Simulation summary

With HSE06 hybrid DFT, we obtain for the (112̄0) surface of hexagonal BeNaP [P6̄m2] (9.1 Å thick layer) an ionisation energy of 4.24 eV. Calculations on a Pt dopant on a Pd site (site 1 of 3) in monoclinic Pd₅Ca₆ [C2/m] (1 of 15 replaced) with r2SCAN meta-GGA yield a lattice parameter along the a axis of 8.585 angstrom, a b of 14.86 angstrom, a unit cell dimension c of 4.951 angstrom, a ⟨d⟩ from the doped site to its 8 NNs of 3.009 angstrom and a per-atom volume change ΔV/V0 of -0.287 %. Calculations on a W dopant on a Ti site in Heusler AlCo₂Ti (1 of 8 replaced) with r2SCAN meta-GGA yield a near-Fermi-level density of states (DOS, window half-width ≈ 0.4 eV) of 0.332 states/eV per atom, a spin polarisation in the vicinity of the Fermi level of 89.63 %, a net magnetic moment of the simulation cell (spin only) of 10 Bohr magnetons and a highest spin magnetic moment among all atomic sites of 0.949 Bohr magnetons. Calculations on rhombohedral Al₂CoTi [R3̄m] with HSE06 hybrid DFT yield a near-Fermi-level density of states (DOS, window half-width ≈ 0.2 eV) of 0.402 states/eV per atom, a spin polarisation in the vicinity of the Fermi level of -14.28 % and a highest spin magnetic moment among all atomic sites of 1.846 Bohr magnetons. Calculations on the (110) surface of orthorhombic Cu₃AsTe₄ [Pmn2₁] (10.9 Å thick layer) with r2SCAN meta-GGA yield a surface energy σ of 0.30 J m-2. With vdW-DF3-opt1, we obtain for a neutral Ru vacancy (site 1 of 3) in La2Ru3CoGa4 [P-4m2] (30-atom cell) a near-Fermi-level density of states (DOS, window half-width ≈ 0.4 eV) of 0.750 states/eV per atom. Calculations on tetragonal Cu₂NiTi [P4/nmm] with DFT (PBEsol) yield an atomic volume of 12.2 Å³/atom. Calculations on monoclinic VScAsPO₈ [Cm] with revPBE0 yield a calculated VBM–CBM gap of 4.18 eV. With HSE06 hybrid DFT, we obtain for neutral Sn on the S site in rhombohedral Sn₂CuSeS₃ [R3̄m] (28-atom host supercell) a near-Fermi-level density of states (DOS, window half-width ≈ 0.4 eV) of 0.203 states/eV per atom. With r2SCAN meta-GGA, we obtain for the neutral F self-interstitial in monoclinic NiScF₅ [C2/c] (28-atom host supercell) (remark: not the ground state) a calculated largest energy gap near the Fermi level of 2.625 eV and a calculated electronic gap between occupied and empty levels of 0.000 eV. Calculations on monoclinic Pt₂VTa [C2/m] with r2SCAN meta-GGA yield an atomic volume of 15.2 Å³/atom. Calculations on CsPbBr3 [Cmcm] with HSE06 hybrid DFT yield a lattice parameter along the a axis of 4.538 angstrom, a b of 15.28 angstrom, a unit cell dimension c of 11.51 angstrom, a calculated density of 4.826 g/cc, a mean nearest-neighbour (NN) spacing of 3.165 angstrom and a separation of the closest pair of atoms of 3.020 angstrom. In the lab, CsPbBr3 (orthorhombic, Pnma) shows a density of 4.86 g/cm³. Calculations on orthorhombic Al₁₅Ga₁₂Sr₄Si [Imm2] with DFT (PBEsol) yield a near-Fermi-level density of states (DOS, window half-width ≈ 0.4 eV) of 0.286 states/eV per atom. With HSE06 hybrid DFT, we obtain for NbW2AlN4 [P3m1] a calculated VBM–CBM gap of 0.00 eV. Calculations on a Sb dopant on a Se site (6-fold site) in rhombohedral Ge₂Se₃ [R3̄m] (1 of 21 replaced) with vdW-DF3-opt2 (remark: doubtful: it includes the strain energy of another functional's geometry) yield a substitutional energy of 0.72 eV. Calculations on GeS2 [P42/nmc] with rev-vdW-DF2 yield a median energy of optical transitions of 5.437 eV. Calculations on a neutral Sr monovacancy in tetragonal Al₄Pt₃IrSr₂ [P4̄m2] (30-atom host supercell) with DFT (PBEsol) yield a near-Fermi-level density of states (DOS, window half-width ≈ 0.4 eV) of 0.405 states/eV per atom. With r2SCAN+SOC, we obtain for tetragonal Bi₂Ti₂Sr₂OF₂ [I4/mmm] a near-Fermi-level density of states (DOS, window half-width ≈ 0.2 eV) of 0.371 states/eV per atom. Calculations on a neutral Ni monovacancy (next to 12 Ni) in cubic Ni₇Co [Fm3̄m] (Ni-rich environment, 32 atoms per supercell) with SevenNet-0 (machine-learned potential) yield a formation energy E_f of 1.30 eV. Calculations on tetragonal Ni₈Rh₄W₃Nb [I4/mmm] with HSE06 hybrid DFT yield an atomic volume of 12.5 Å³/atom. With r2SCAN meta-GGA, we obtain for trigonal Ga₂Fe₆B [P31m] a lattice parameter along the a axis of 6.434 angstrom and a unit cell dimension c of 2.913 angstrom. Calculations on a S dopant on a P site in tetragonal ordered SrPd₂P₀.₅Sb₁.₅ [P4̄m2] (1 of 4 replaced) with r2SCAN+rVV10+SOC yield a near-Fermi-level density of states (DOS, window half-width ≈ 0.4 eV) of 0.458 states/eV per atom. Calculations on the (100) surface of tetragonal Cu₄Pd₄Pt [I4/mmm] (8.0 Å thick layer) with r2SCAN meta-GGA yield a near-Fermi-level density of states (DOS, window half-width ≈ 0.2 eV) of 1.045 states/eV per atom. Calculations on tetragonal ordered Hf₀.₂Ti₀.₈C [I4/m] with HSE06 hybrid DFT yield a near-Fermi-level density of states (DOS, window half-width ≈ 0.2 eV) of 0.100 states/eV per atom.